First-principles data

When the etch step (*O)SiF2(CH3) + HF(g) + H2O(g) → *OH + H2O(g) + SiF3(CH3)(g) (HF breaking the last Si-O back bond, with H2O as the proton's relay) on α-cristobalite SiO2(101) with 4.9 single silanols per nm² (1.63 nm² cell) is calculated with transition-state theory on HSE06-D3(BJ)//r²SCAN+rVV10 (remark: r2SCAN+rVV10 missed its lab check on barriers; the products lie above the transition state), the log10 of the rate constant of crossing the barrier in s⁻¹ (from the adsorbed state, 25 °C) is -5.5, the log10 of the rate constant of crossing the barrier in s⁻¹ (from the adsorbed state, 250 °C) is 2.1 and the log10 of the rate constant of crossing the barrier in s⁻¹ (from the adsorbed state, 600 °C) is 6.2.
When the reaction GeH3CH3(g) → GeH2CH3* + H* (dissociative adsorption) at facing atoms of two dimer rows (bare Si and bare Si) on bare Si(001)-2×1 surface (periodic surface cell, 2.36 nm²) is calculated with transition-state theory on r²SCAN+rVV10 (remark: this method missed its lab check on barriers; a state with two lone dangling bonds may have a lower, spin-polarized form; the saddle may be that of another motion), the log10 of the rate constant of crossing the barrier in s⁻¹ (from the adsorbed state, 1000 °C) is 11.7.